First-principles data

Formula  System  Method  Number of unpaired electrons in the +2 charge state  Number of unpaired electrons in the +1 charge state  Number of unpaired electrons in the 0 charge state
orthorhombic ZnSiN₂  silicon on the zinc site  r²SCAN with HSE06 band edges  0.00  1  0.00